Task: estimate the r2SCAN result for KFeSeS [No. 12].
Answer: density 3.16 g/cm³, energy above competing phases 11 meV/atom and cohesive energy 3.72 eV/atom